Computed values

Calculations on La2Fe3MoC4 [C222] with DFT (LDA) yield a mean density of states in a window of roughly ±0.4 eV centred on EF of 0.782 states/eV per atom.